Within HSE06 hybrid DFT, GaAlSb2 (No. 115) is found to have a theoretical direct band gap of 1.22 eV.